Simulation summary

r²SCAN gives wurtzite BN (at 2.5 GPa) a harmonic mean of the directional hole effective masses of 0.664 m_e.

rSCAN predicts that zinc blende InP [F-43m, No. 216] has a harmonic mean of the directional hole effective masses of 0.165 m_e. In experiments on it, the hole mass is 0.6 m_e (298 K, density-of-states).